DFT results

Q: What does HSE06 hybrid DFT give for the Nb_Si defect in α-quartz silicon(IV) oxide (charge -1, spin 1, about C2 symmetry, nucleus: O with 1 Si at 1.58 Å and 1 Nb at 1.97 Å, 1.97 Å from the atom with the most spin, mean of 2 alike)?
A: The principal ¹⁷O hyperfine value (smallest in size) is -0.29 MHz, the principal ¹⁷O hyperfine value (middle in size) is 3.78 MHz, the principal ¹⁷O hyperfine value (largest in size) is 7.00 MHz and the core-polarization part of the isotropic ¹⁷O hyperfine coupling is 1.89 MHz.